Computed values

Crystal & Symmetry & Theory & Remark & Result & observed \\
\hline
LaCuZr2N4 & Cmcm & r²SCAN shifted to the HSE06 gap & - & calculated E_onset − E_g 0.07 eV; E_onset (direct absorption, α = 10/μm) 1.74 eV; direct contribution to the absorption coefficient at 589 nm 7.9 per μm; η_max of an ideal 0.5 μm thick solar cell (direct transitions only) 26.7 % & - \\
Na4LiAt5 & R-3m & r²SCAN+rVV10 & - & electron effective mass for density of states calculations 0.21 mₑ; effective density of states at the conduction band edge at 300 K 2.4e+18 cm^-3; energy offset of the second conduction band from the first 0.82 eV; hole eff. mass 1.8 mₑ; m_dh* 5.0 mₑ; N_V (300 K) 2.8e+20 cm^-3 & - \\
Rb2HfSi3O9 & P63/m & r2SCAN meta-GGA & - & average electron effective mass 0.46 mₑ & - \\
Pd6Te & R-3m & r2SCAN meta-GGA & elastically unstable & C11 241 GPa; C12 138 GPa; C13 102 GPa; C33 277 GPa; C44 19.5 GPa; C14 36.4 GPa & - \\
HfZrNi2Cu2Al2 & P-4m2 & r2SCAN meta-GGA & - & interband part of Im ε(ω) at a photon energy of 3 eV 15; interband part of Im ε(ω) at a photon energy of 5 eV 12 & - \\
K3TaPoSe3 & R3m & r²SCAN+rVV10 & - & basal-plane hole effective mass 2.4 mₑ; hole effective mass along c 0.90 mₑ & - \\
PdZn3 & Pmmn & r2SCAN meta-GGA & - & mean Pd Bader volume 17.6 Å³; mean Zn Bader volume 12.6 Å³ & - \\
GaSe2 & P-1 & r2SCAN meta-GGA & - & bandgap (r2SCAN, SOC not included) 0.85 eV & - \\
RbFeHfTe3 & P-1 & r²SCAN+rVV10 & - & net spin moment 0.00 μ_B/atom & - \\
YHfCu6 & Pmm2 & r2SCAN meta-GGA & - & C44 33.7 GPa; C55 33.4 GPa; C66 39.9 GPa & - \\
Fr2Li2GeO4 & P-1 & r²SCAN + SOC & - & hole-band spin splitting 0.00 meV; VB spin-splitting coefficient α 0.00 eV Å; conduction band spin-splitting energy 0.00 meV; spin-splitting parameter α of the conduction band 0.00 eV Å & - \\
Li6Eu5Sn9 & Cmcm & r2SCAN meta-GGA & - & net spin moment 0.37 μ_B/atom & - \\
C20H36NiS8 & P-1 & r²SCAN+rVV10 & - & C44 3.4 GPa; C55 4.5 GPa; C66 15.3 GPa; C14 1.4 GPa; C15 0.5 GPa; C16 9.8 GPa & - \\
YBi3S6 & P2_1/m & r²SCAN+rVV10 shifted to the HSE06 gap & - & refractive index in the long-wavelength limit 3.11; high-frequency relative permittivity 9.68; real part of the complex refractive index at 589 nm 3.60; long-wavelength refractive-index anisotropy 0.041; birefringence value (Δn) at λ = 589 nm 0.098; E_onset (direct absorption, α = 1/μm) 2.14 eV & - \\
Ta4NbS8 & P6_3/mmc & r2SCAN meta-GGA & - & magnitude of m_s(Nb) with SOC 1.02 Bohr magnetons; total spin magnetization with SOC 1.57 μB per formula unit & - \\
SrPtAuAl5 & Imm2 & r2SCAN meta-GGA & - & interband part of Im ε(ω) at a photon energy of 0.5 eV 24; interband part of Im ε(ω) at a photon energy of 0.75 eV 26; interband part of Im ε(ω) at a photon energy of 1 eV 28; interband part of Im ε(ω) at a photon energy of 1.25 eV 27; interband part of Im ε(ω) at a photon energy of 1.5 eV 24; interband part of Im ε(ω) at a photon energy of 2 eV 21 & - \\
LaIn2Bi3 & Cmmm & HSE06 hybrid DFT & - & calculated E_g^SOC 0.00 eV & - \\
Ca5Au2N4 & P4/ncc & r2SCAN meta-GGA & - & incompressibility 72 GPa & - \\
AgPtAuO4 & Imma & r2SCAN meta-GGA & - & d_NN(Pt–O) 2.01 Å; d_NN(Au–O) 2.07 Å; d_NN(Ag–O) 2.23 Å & - \\
InWO2 & C2/m & r²SCAN+U & - & V_zz at the In nucleus -6.81 ×10²¹ V/m²; electric field gradient asymmetry η at the indium nucleus 0.42; absolute value of eQV_zz/h at the indium nucleus 127 MHz; highest In NQR frequency 20.9 MHz; V_zz at the W nucleus 10.3 ×10²¹ V/m²; electric field gradient asymmetry η at the tungsten nucleus 0.65 & - \\
MgZn2SeO6 & C2/c & r2SCAN meta-GGA & - & average volume per atom 10.6 Å^3/atom & - \\
Ni4Cu3Sn & Pmma & r2SCAN meta-GGA & - & per-atom electron population of the occupied Sn(5p) states 3.2; band center ε_5p − E_F of occupied Sn states -4.52 eV & - \\
NaPdPtO4 & Imma & r²SCAN shifted to the HSE06 gap & - & refractive index at 589 nm for light polarized along a 2.73; index of refraction along b at a wavelength of 589 nm 2.76; RI at 589 nm (along c) 3.21 & - \\
Ca3GaAs3 & Cmce & r²SCAN+rVV10 & - & distance to the convex hull 19 meV/atom; E_coh 3.88 eV/atom; crystallographic density D_x 3.96 g/cc & Ca3GaAs3 (orthorhombic, Pnma): density 4.02 g/cm³ (calculated from X-ray cell) \\